Computed values

La$_3$B$_2$N$_3$ (110) [P2/m] by r2SCAN => surface energy 0.82 J/m²
Ca16Sn15SiO48 [P-1] by r2SCANh => volume 12.1 Å³ per atom